formula, space group, theory, calculated band gap [eV]
Sr2ScZrO6 (strontium scandium zirconium oxide), "P21/c, monoclinic", HISS, 0.00